Simulation summary

We ran DFT-r2SCAN on Ge3Sn (Fm-3m, no. 225) (remark: doubtful) and found that its avg. Fermi velocity v_F is 11.48 10⁵ m/s.